DFT results

amorphous SiO2 with 4.1 Si-CH3 per nm², reaction Hf(NEtMe)4 → Hf(NEtMe)3* + NEtMe* (opening one of the surface's Si-O bonds; Hf(NEtMe)4 = tetrakis(ethylmethylamido)hafnium), 1.45 nm² cell, gas at 10 Pa / transition-state theory on ωB97M-V//r2SCAN+rVV10 (remark: r2SCAN+rVV10 missed its lab check on sticking probabilities; a lower path may exist; may include the release of crowding strain; one patch of a glass that a learned potential made; the saddle covers only part of the step; the slab may have a lower form) / log10 of the site-normalised net rate (s⁻¹) at 150 °C, parallel reactions not considered -16.1 / log10 of the site-normalised net rate (s⁻¹) at 250 °C, parallel reactions not considered -14.6 / log10 of the site-normalised net rate (s⁻¹) at 350 °C, parallel reactions not considered -13.6 / log10 of the site-normalised net rate (s⁻¹) at 450 °C, parallel reactions not considered -13.3
clean c-TaN(100), distorted, reaction Ru(EtCp)(dmpd) → C14H19Ru* + H* (by C-H scission, with the H going to the surface's N; Ru(EtCp)(dmpd) = (2,4-dimethylpentadienyl)(ethylcyclopentadienyl)ruthenium), 10 Pa gas pressure, 1.54 nm² cell / transition-state theory on r2SCAN+rVV10 (remark: this method missed its lab check on sticking probabilities; a higher saddle may lie on the way; a structure isn't fully relaxed; crowded by its periodic images; its electronic state is in doubt; the adsorbed molecule has a nearly broken bond; the ideal slab's distortion is peculiar to this cell; the product can fall back, so it assumes a further step that takes 1 s; with estimated vibrations) / log10 of the site-normalised net rate (s⁻¹) at 150 °C, parallel reactions not considered -6.0 / log10 of the site-normalised net rate (s⁻¹) at 250 °C, parallel reactions not considered -4.4 / log10 of the site-normalised net rate (s⁻¹) at 350 °C, parallel reactions not considered -3.5 / log10 of the site-normalised net rate (s⁻¹) at 450 °C, parallel reactions not considered -2.8
amorphous HfO2 with 6.7 OH per nm², reaction [C6H5N]H* + Hf(NEtMe)4 → [C6H5N]Hf(NEtMe)3* + HNEtMe (Hf(NEtMe)4 = tetrakis(ethylmethylamido)hafnium) at a full inhibitor layer of aniline (bound by aniline + OH* → C6H6N* + H2O; 4.2 per nm²), less one molecule per cell,, 1.19 nm² cell, gas at 10 Pa / transition-state theory on r2SCAN+rVV10 (remark: not checked against measurements; crowded by its periodic images; one patch of a glass that a learned potential made; with estimated vibrations) / log10 of the site-normalised net rate (s⁻¹) at 150 °C, parallel reactions not considered -5.6
clean Cu(111) surface, reaction Si(OH)(OtBu)3 → Si(OtBu)3* + OH* (Si(OH)(OtBu)3 = tris(tert-butoxy)(hydroxy)silane), 10 Pa gas pressure, 1.48 nm² cell / transition-state theory on r2SCAN+rVV10 (remark: this method missed its lab check on sticking probabilities; the product can fall back, so it assumes a further step that takes 1 s; with estimated vibrations) / log10 of the site-normalised net rate (s⁻¹) at 150 °C, parallel reactions not considered -10.1 / log10 of the site-normalised net rate (s⁻¹) at 250 °C, parallel reactions not considered -10.5 / log10 of the site-normalised net rate (s⁻¹) at 350 °C, parallel reactions not considered -11.4 / log10 of the site-normalised net rate (s⁻¹) at 450 °C, parallel reactions not considered -11.9
hydroxylated rutile SnO2(110) (4.7 terminal and 4.7 bridging OH per nm²), reaction O-[C3H9Si]* + MoO2Cl2 → O-MoOCl2(O[C3H9Si])* at a full inhibitor layer of (dimethylamino)trimethylsilane (bound by SiMe3(NMe2) + H* → SiC3H9* + C2H7N; 2.3 per nm²), less one molecule per cell,, 10 Pa gas pressure, 1.29 nm² cell / transition-state theory on r2SCAN+rVV10 (remark: not checked against measurements; a structure isn't fully relaxed; from a constrained structure, not a true saddle; sensitive to the slab's thickness; the product can fall back, so it assumes a further step that takes 1 s; with estimated vibrations) / log10 of the site-normalised net rate (s⁻¹) at 250 °C, parallel reactions not considered -8.9 / log10 of the site-normalised net rate (s⁻¹) at 400 °C, parallel reactions not considered -7.3 / log10 of the site-normalised net rate (s⁻¹) at 550 °C, parallel reactions not considered -8.1
H-terminated Ge(100)-(2×1), one H per surface dimer atom, reaction Ge-H* + SiHCl3 → Ge-SiHCl2* + HCl, 10 Pa gas pressure, 1.28 nm² cell / transition-state theory on optB88-vdW//r2SCAN+rVV10 (remark: r2SCAN+rVV10 missed its lab check on sticking probabilities; with estimated vibrations) / log10 of the site-normalised net rate (s⁻¹) at 150 °C, parallel reactions not considered -13.7 / log10 of the site-normalised net rate (s⁻¹) at 250 °C, parallel reactions not considered -11.0 / log10 of the site-normalised net rate (s⁻¹) at 350 °C, parallel reactions not considered -9.2 / log10 of the site-normalised net rate (s⁻¹) at 450 °C, parallel reactions not considered -7.8
clean Ru(0001) surface, reaction Ru(EtCp)2 → C14H17Ru* + H* (by C-H scission; Ru(EtCp)2 = bis(ethylcyclopentadienyl)ruthenium) at a full inhibitor layer of chlorotrimethylsilane (bound by SiMe3Cl → SiC3H8Cl* + ½ H2; 2.5 per nm²), less one molecule per cell,, 10 Pa gas pressure, 1.57 nm² cell / transition-state theory on optB88-vdW//r2SCAN+rVV10 (remark: not checked against measurements; assumes that the H is carried off; the inhibitors move aside, over an unknown barrier; with estimated vibrations) / log10 of the site-normalised net rate (s⁻¹) at 150 °C, parallel reactions not considered 4.1 / log10 of the site-normalised net rate (s⁻¹) at 250 °C, parallel reactions not considered 3.5 / log10 of the site-normalised net rate (s⁻¹) at 350 °C, parallel reactions not considered 2.8
amorphous WO3 surface bearing 4.1 OH groups per square nanometer, a model of the native oxide on W metal, reaction C6H11* + H2 → C6H12 + H* at a full inhibitor layer of 3-hexyne (bound by hexyne + H* → C6H11*; 2.7 per nm²), 10 Pa gas pressure, 1.46 nm² cell / transition-state theory on rev-vdW-DF2//r2SCAN+rVV10 (remark: r2SCAN+rVV10 missed its lab check on layers' densities and losses; an approximate top, which may be no true saddle; one patch of a glass that a learned potential made; the loss may only thin the layer; with estimated vibrations) / log10 of the site-normalised net rate (s⁻¹) at 150 °C, parallel reactions not considered -28.2 / log10 of the site-normalised net rate (s⁻¹) at 250 °C, parallel reactions not considered -22.1 / log10 of the site-normalised net rate (s⁻¹) at 350 °C, parallel reactions not considered -18.0 / log10 of the site-normalised net rate (s⁻¹) at 450 °C, parallel reactions not considered -14.9
disordered RuO2 on Ru(0001) with an OH density of 3.8 nm⁻² (ruthenium native-oxide model), reaction Ru(chd)(CO)3 → C9H7O3Ru* + H* (by C-H scission; Ru(chd)(CO)3 = tricarbonyl(1,3-cyclohexadiene)ruthenium), 10 Pa gas pressure, 1.57 nm² cell / transition-state theory on optB88-vdW//r2SCAN+rVV10 (remark: r2SCAN+rVV10 missed its lab check on sticking probabilities; a by-product's leaving isn't counted; a lower, reacted state exists; its electronic state is in doubt; one patch of a glass that a learned potential made; the product can fall back, so it assumes a further step that takes 1 s; with estimated vibrations) / log10 of the site-normalised net rate (s⁻¹) at 150 °C, parallel reactions not considered -3.1 / log10 of the site-normalised net rate (s⁻¹) at 250 °C, parallel reactions not considered -3.0 / log10 of the site-normalised net rate (s⁻¹) at 350 °C, parallel reactions not considered -4.6 / log10 of the site-normalised net rate (s⁻¹) at 450 °C, parallel reactions not considered -6.1
a-Ta2O5 with an OH site density of 4.7 sites/nm², reaction MoCl5 → MoCl4* + Cl* at a full inhibitor layer of butanethiol (bound by BuSH + OH* → C4H9S* + H2O; 3.1 per nm²), 10 Pa gas pressure, 1.27 nm² cell / transition-state theory on HSE06-D3(BJ)//r2SCAN+rVV10 (remark: not checked against measurements; an unconfirmed saddle; one patch of a glass that a learned potential made; other bonds change too; the inhibitors move aside, over an unknown barrier; the product can fall back, so it assumes a further step that takes 1 s; the slab has a lower form; with estimated vibrations) / log10 of the site-normalised net rate (s⁻¹) at 250 °C, parallel reactions not considered -0.3
TiN(100) (clean surface), reaction [C2H5S2]* + Ru(tmm)(CO)3 → [C2H5S2]Ru(tmm)(CO)2* + CO (Ru(tmm)(CO)3 = tricarbonyl(trimethylenemethane)ruthenium) at a full inhibitor layer of 1,2-ethanedithiol (bound by ethanedithiol → C2H5S2* + ½ H2; 3.4 per nm²), less one molecule per cell,, 10 Pa gas pressure, 1.78 nm² cell / transition-state theory on rev-vdW-DF2//r2SCAN+rVV10 (remark: not checked against measurements; a higher saddle may lie on the way; an unconfirmed saddle; other bonds change too; the reference layer relaxed to a lower form; with estimated vibrations) / log10 of the site-normalised net rate (s⁻¹) at 150 °C, parallel reactions not considered -14.0 / log10 of the site-normalised net rate (s⁻¹) at 250 °C, parallel reactions not considered -11.8 / log10 of the site-normalised net rate (s⁻¹) at 350 °C, parallel reactions not considered -10.3
Mo(110) with a (2×1) overlayer of 0.5 ML O in threefold hollow sites, reaction MoO2Cl2 → MoO2Cl* + Cl* at a full inhibitor layer of (dimethylamino)trimethylsilane (bound by SiMe3(NMe2) → SiC3H9* + C2H6N*; 1.1 per nm²), 10 Pa gas pressure, 1.82 nm² cell / transition-state theory on optB88-vdW//r2SCAN+rVV10 (remark: not checked against measurements; from a constrained structure, not a true saddle; the inhibitors move aside, over an unknown barrier; the product can fall back, so it assumes a further step that takes 1 s; with estimated vibrations) / log10 of the site-normalised net rate (s⁻¹) at 250 °C, parallel reactions not considered -0.4 / log10 of the site-normalised net rate (s⁻¹) at 400 °C, parallel reactions not considered -0.5 / log10 of the site-normalised net rate (s⁻¹) at 550 °C, parallel reactions not considered -1.5
a-Al2O3 with an OH site density of 7.2 sites/nm², reaction GaCl3 → GaCl2* + Cl* at a full inhibitor layer of aniline (bound by aniline + OH* → C6H6N* + H2O; 4.5 per nm²), 10 Pa gas pressure, 1.11 nm² cell / transition-state theory on rev-vdW-DF2//r2SCAN+rVV10 (remark: not checked against measurements; in the adsorbed product the ligand only bridges to the surface; one patch of a glass that a learned potential made; the product can fall back, so it assumes a further step that takes 1 s; the slab has a lower form; with estimated vibrations) / log10 of the site-normalised net rate (s⁻¹) at 150 °C, parallel reactions not considered -17.9 / log10 of the site-normalised net rate (s⁻¹) at 250 °C, parallel reactions not considered -17.1 / log10 of the site-normalised net rate (s⁻¹) at 350 °C, parallel reactions not considered -16.5
a-MoO3 with 4.1 OH/nm² (Mo native oxide model), reaction O-H* + MoCl5 → O-MoCl4* + HCl at a full inhibitor layer of (dimethylamino)trimethylsilane (bound by SiMe3(NMe2) + H* → SiC3H9* + C2H7N; 2.7 per nm²), less one molecule per cell,, 10 Pa gas pressure, 1.46 nm² cell / transition-state theory on r2SCAN+rVV10 (remark: not checked against measurements; from a constrained structure, not a true saddle; one patch of a glass that a learned potential made; the products lie above the transition state; with estimated vibrations) / log10 of the site-normalised net rate (s⁻¹) at 250 °C, parallel reactions not considered 2.5 / log10 of the site-normalised net rate (s⁻¹) at 400 °C, parallel reactions not considered 2.4 / log10 of the site-normalised net rate (s⁻¹) at 550 °C, parallel reactions not considered 2.1
O-MoOF3* product of O-H* + MoOF4 → O-MoOF3* + HF on hydroxylated monoclinic ZrO2(-111) with 4.5 bridging OH/nm², reaction MoOF3* + H2 → MoHOF2* + HF, 10 Pa gas pressure, 1.33 nm² cell / transition-state theory on ωB97M-V//r2SCAN+rVV10 (remark: not checked against measurements; includes a rearrangement of the surface; the saddle may be that of another motion) / log10 of the site-normalised net rate (s⁻¹) at 150 °C, parallel reactions not considered -12.5 / log10 of the site-normalised net rate (s⁻¹) at 250 °C, parallel reactions not considered -9.6 / log10 of the site-normalised net rate (s⁻¹) at 350 °C, parallel reactions not considered -7.6 / log10 of the site-normalised net rate (s⁻¹) at 450 °C, parallel reactions not considered -6.1
bare CoSi2(111), ending in a Si-Co-Si trilayer, reaction HfCl4 → HfCl3* + Cl* at a full inhibitor layer of (dimethylamino)trimethylsilane (bound by SiMe3(NMe2) → SiC5H14N* + H*; 2.7 per nm²), less one molecule per cell,, 1.10 nm² cell, gas at 10 Pa / transition-state theory on rev-vdW-DF2//r2SCAN+rVV10 (remark: not checked against measurements; from a constrained structure, not a true saddle; the product can fall back, so it assumes a further step that takes 1 s; the top may be a constrained point on the way into the layer; with estimated vibrations) / log10 of the site-normalised net rate (s⁻¹) at 150 °C, parallel reactions not considered -4.9 / log10 of the site-normalised net rate (s⁻¹) at 250 °C, parallel reactions not considered -6.5 / log10 of the site-normalised net rate (s⁻¹) at 350 °C, parallel reactions not considered -7.5
wurtzite CoO(0001) with 5.7 bridging OH per nm² (a model of native cobalt oxide), reaction C2H5O* + H2 → EtOH + H* at a full inhibitor layer of ethanol (bound by EtOH + OH* → C2H5O* + H2O; 5.7 per nm²), 10 Pa gas pressure, 1.40 nm² cell / transition-state theory on optB88-vdW//r2SCAN+rVV10 (remark: r2SCAN+rVV10 missed its lab check on layers' densities and losses; includes a rearrangement of the surface; the loss may only thin the layer; the reference surface relaxed to a lower form; this method nearly closes the oxide's gap) / log10 of the site-normalised net rate (s⁻¹) at 150 °C, parallel reactions not considered -4.8 / log10 of the site-normalised net rate (s⁻¹) at 250 °C, parallel reactions not considered -2.7 / log10 of the site-normalised net rate (s⁻¹) at 350 °C, parallel reactions not considered -1.7 / log10 of the site-normalised net rate (s⁻¹) at 450 °C, parallel reactions not considered -1.0
amorphous Si3N4 film surface with NH2 and NH site densities of 4.3 and 4.3 nm⁻², respectively, reaction C9H22NO3Si* → C9H20O3Si + NH2* at a full inhibitor layer of (3-aminopropyl)triethoxysilane (bound by APTES → SiC9H22NO3* + H*; 1.7 per nm²), 1.16 nm² supercell / transition-state theory on ωB97M-V//r2SCAN+rVV10 (remark: r2SCAN+rVV10 missed its lab check on layers' densities and losses; its edge-sharing tetrahedra may be unusually reactive; one patch of a glass that a learned potential made; the slab has a lower form) / log10 of the site-normalised net rate (s⁻¹) at 150 °C, parallel reactions not considered -21.9 / log10 of the site-normalised net rate (s⁻¹) at 250 °C, parallel reactions not considered -15.4 / log10 of the site-normalised net rate (s⁻¹) at 350 °C, parallel reactions not considered -10.9 / log10 of the site-normalised net rate (s⁻¹) at 450 °C, parallel reactions not considered -7.6
bare W(110), reaction WOCl4 → WOCl3* + Cl* at a full inhibitor layer of aniline (bound by aniline → C6H6N* + ½ H2; 2.7 per nm²), less one molecule per cell,, 1.48 nm² cell, gas at 10 Pa / transition-state theory on rev-vdW-DF2//r2SCAN+rVV10 (remark: not checked against measurements; an unconfirmed saddle; the product can fall back, so it assumes a further step that takes 1 s; with estimated vibrations) / log10 of the site-normalised net rate (s⁻¹) at 250 °C, parallel reactions not considered 1.3 / log10 of the site-normalised net rate (s⁻¹) at 400 °C, parallel reactions not considered 1.0 / log10 of the site-normalised net rate (s⁻¹) at 550 °C, parallel reactions not considered 0.9
Cu2O(100) with 5.6 bridging OH per nm² (a model of copper's native oxide), carrying the product of O-H* + MoOCl4 → O-MoOCl3* + HCl, reaction MoOCl3* + H2 → MoHCl3(OH)*, 10 Pa gas pressure, 1.43 nm² cell / transition-state theory on optB88-vdW//r2SCAN+rVV10 (remark: not checked against measurements; the precursor's own reaction is doubtful; the product can fall back, so it assumes a further step that takes 1 s; with estimated vibrations) / log10 of the site-normalised net rate (s⁻¹) at 150 °C, parallel reactions not considered -21.1 / log10 of the site-normalised net rate (s⁻¹) at 250 °C, parallel reactions not considered -19.3 / log10 of the site-normalised net rate (s⁻¹) at 350 °C, parallel reactions not considered -18.1 / log10 of the site-normalised net rate (s⁻¹) at 450 °C, parallel reactions not considered -17.3
amorphous TiO2 with 4.1 OH/nm² after O-H* + Mo(cht)(CO)3 → O-Mo(CO)3(cht·H)*, reaction Mo(CO)3(cht·H)* + H2 → MoH(CO)3* + cht·H2, 10 Pa gas pressure, 1.46 nm² cell / transition-state theory on r2SCAN+rVV10 (remark: not checked against measurements; one patch of a glass that a learned potential made; with estimated vibrations) / log10 of the site-normalised net rate (s⁻¹) at 150 °C, parallel reactions not considered -9.9 / log10 of the site-normalised net rate (s⁻¹) at 250 °C, parallel reactions not considered -7.5 / log10 of the site-normalised net rate (s⁻¹) at 350 °C, parallel reactions not considered -5.9 / log10 of the site-normalised net rate (s⁻¹) at 450 °C, parallel reactions not considered -4.7
clean WC(0001) (W-terminated), reaction Ru(tmm)(CO)3 → Ru(tmm)(CO)2* + CO* (Ru(tmm)(CO)3 = tricarbonyl(trimethylenemethane)ruthenium) at a full inhibitor layer of (dimethylamino)trimethylsilane (bound by SiMe3(NMe2) → SiC4H12N* + CH3*; 1.1 per nm²), 10 Pa gas pressure, 0.88 nm² cell / transition-state theory on rev-vdW-DF2//r2SCAN+rVV10 (remark: not checked against measurements; the product can fall back, so it assumes a further step that takes 1 s; with estimated vibrations) / log10 of the site-normalised net rate (s⁻¹) at 150 °C, parallel reactions not considered 3.0 / log10 of the site-normalised net rate (s⁻¹) at 250 °C, parallel reactions not considered 2.5 / log10 of the site-normalised net rate (s⁻¹) at 350 °C, parallel reactions not considered 2.2